{"compound": "rhombohedral MoSTe", "space_group": "R3m", "method": "r2SCAN+D3(BJ)", "lattice constant a [Å]": 3.350, "lattice constant c [Å]": 19.50, "density [g/cm³]": 6.718, "mean distance to the nearest neighbour [Å]": 2.519, "shortest distance from Mo to its first shell of neighbours [Å]": 2.424, "longest distance from Mo to its first shell of neighbours [Å]": 2.709}
{"compound": "SnSe2", "space_group": "R-3m", "method": "r2SCAN+rVV10", "lattice constant a [Å]": 3.825, "lattice constant c [Å]": 19.03, "density [g/cm³]": 5.716, "mean distance to the nearest neighbour [Å]": 2.711, "mean distance from Se to its 3 nearest neighbours [Å]": 2.711, "experiment": "SnSe2 (trigonal, P-3m1): density = 6.01 g/cm³"}
{"compound": "monoclinic In3AuBa2", "space_group": "Cm", "system": "+1.5% (001) biaxial strain", "method": "r2SCAN meta-GGA", "lattice constant a [Å]": 12.09, "lattice constant b [Å]": 5.142, "lattice constant c [Å]": 8.427, "density [g/cm³]": 7.130, "mean distance to the nearest neighbour [Å]": 3.147, "shortest distance from In to its first shell of neighbours [Å]": 2.922}
{"compound": "trigonal Y3SbBi2", "space_group": "P-3m1", "method": "r2SCAN meta-GGA", "lattice constant a [Å]": 4.440, "lattice constant c [Å]": 10.90, "density [g/cm³]": 7.194, "mean distance to the nearest neighbour [Å]": 3.134}
{"compound": "Ti2Si", "space_group": "P-62m", "method": "r2SCAN meta-GGA", "lattice constant a [Å]": 6.861, "lattice constant c [Å]": 3.457, "density [g/cm³]": 4.377, "mean distance to the nearest neighbour [Å]": 2.579}
{"compound": "monoclinic Tl2Fr2I3Br", "space_group": "Pm", "method": "HSE06 hybrid DFT", "lattice constant a [Å]": 9.079, "lattice constant b [Å]": 5.239, "lattice constant c [Å]": 9.135, "density [g/cm³]": 5.327, "mean distance to the nearest neighbour [Å]": 3.592, "β of the conventional cell [°]": 109.3}
{"compound": "tetragonal Zr3Te2", "space_group": "I4/mmm", "method": "r2SCAN+D3(BJ)", "lattice constant a [Å]": 3.745, "lattice constant c [Å]": 18.14, "density [g/cm³]": 6.903, "mean distance to the nearest neighbour [Å]": 2.947, "mean distance from Zr to its 10 nearest neighbours [Å]": 3.171}
{"compound": "Ba2Zn", "space_group": "I4/mcm", "method": "GGA-PBEsol", "lattice constant a [Å]": 8.017, "lattice constant c [Å]": 7.508, "density [g/cm³]": 4.680, "mean distance to the nearest neighbour [Å]": 3.463}
{"compound": "Si2S3Se", "space_group": "P1", "method": "r2SCAN+D3(BJ)", "lattice constant a [Å]": 5.580, "lattice constant b [Å]": 5.590, "lattice constant c [Å]": 6.263, "density [g/cm³]": 2.528, "mean distance to the nearest neighbour [Å]": 2.156, "mean distance from Si to its 4 nearest neighbours [Å]": 2.168}
{"compound": "trigonal Zn2Au2Ba3As4", "space_group": "P-3m1", "method": "r2SCAN meta-GGA", "lattice constant a [Å]": 4.479, "lattice constant c [Å]": 16.66, "density [g/cm³]": 7.095, "mean distance to the nearest neighbour [Å]": 2.784, "shortest distance from As to its first shell of neighbours [Å]": 2.544, "longest distance from As to its first shell of neighbours [Å]": 2.672}
{"compound": "rhombohedral Sn3Si5", "space_group": "R3m", "system": "8 GPa", "method": "r2SCAN meta-GGA", "lattice constant a [Å]": 4.021, "lattice constant c [Å]": 39.60, "density [g/cm³]": 4.461, "mean distance to the nearest neighbour [Å]": 2.431, "shortest distance from Sn to its first shell of neighbours [Å]": 2.491, "longest distance from Sn to its first shell of neighbours [Å]": 2.531}
{"compound": "TiTeSe2S2", "space_group": "P-1", "system": "+1.2% biaxial strain in the (100) plane", "method": "r2SCAN+D3(BJ)", "lattice constant a [Å]": 6.979, "lattice constant b [Å]": 7.149, "lattice constant c [Å]": 7.394, "density [g/cm³]": 4.586, "mean distance to the nearest neighbour [Å]": 2.528, "shortest distance from S to its first shell of neighbours [Å]": 2.447}
{"compound": "orthorhombic NiSbO2", "space_group": "C2221", "method": "r2SCAN meta-GGA", "lattice constant a [Å]": 5.170, "lattice constant b [Å]": 8.566, "lattice constant c [Å]": 4.926, "density [g/cm³]": 6.469, "mean distance to the nearest neighbour [Å]": 2.021, "shortest distance from O to its first shell of neighbours [Å]": 2.020}
{"compound": "rhombohedral Al5In2P4As3", "space_group": "R3m", "method": "r2SCAN meta-GGA", "lattice constant a [Å]": 4.011, "lattice constant c [Å]": 69.19, "density [g/cm³]": 3.686, "mean distance to the nearest neighbour [Å]": 2.435}
{"compound": "Mg4ZnO5", "space_group": "I4/m", "method": "r2SCAN meta-GGA", "lattice constant a [Å]": 6.671, "lattice constant c [Å]": 4.215, "density [g/cm³]": 4.295, "mean distance to the nearest neighbour [Å]": 2.095}
{"compound": "hexagonal ZrYB4", "space_group": "P6/mmm", "method": "r2SCAN meta-GGA", "lattice constant a [Å]": 3.219, "lattice constant c [Å]": 7.449, "density [g/cm³]": 5.548, "mean distance to the nearest neighbour [Å]": 2.117}